{"formula": "gaseous Ir(NO)", "case": "name: nitrosyliridium", "xc": "ωB97X-D3(BJ)", "Ir partial atomic charge (Hirshfeld) [e]": 0.02, "Hirshfeld charge on the nitrosyl ligand [e]": -0.02}
{"formula": "wurtzite Al0.75Sc0.25N with substitutional Ti (8.33% of cations) and substitutional C (8.33% of anions)", "case": "zero pressure, one Al32Sc12Ti4C4N44 SQS", "xc": "r²SCAN+rVV10", "remark": "not checked against measurements", "a [angstrom]": 3.262, "lattice parameter c [angstrom]": 4.960}
{"formula": "non-crystalline InGaZnO4", "case": "Ga atom (bonded to 4 O; 3.25 Å from the defect) at an O vacancy holding one H (charge -1; as H on metal; the missing O was bonded to 1 In and 3 Zn; nearest metals Zn at 1.7 Å, Zn at 1.9 Å, Zn at 2.6 Å, In at 3.1 Å and Ga at 3.3 Å)", "xc": "HSE06 on r²SCAN geometries", "remark": "such values missed their lab check; a learned potential made the glass; metals trap two of the electrons, and in HSE06 such forms are almost never as stable as charge +1", "NQCC C_Q for Ga-71 [MHz]": 30.4}
{"formula": "zinc-blende Si0.5Ge0.5", "sg": "#216", "case": "point defect H_{i}, an ordered alloy, charge 0, spin 1/2, about C3v symmetry, nucleus: Si with 4 Ge at 2.40 to 2.42 Å, 2.41 Å from the atom with the most spin, mean of 3 alike", "xc": "PBEsol on HSE06 geometries", "remark": "this charge is never the stable one; probably depends on the cell's size; sensitive to the k-mesh", "spin density integrated over the atom's Voronoi cell [electrons]": 0.015}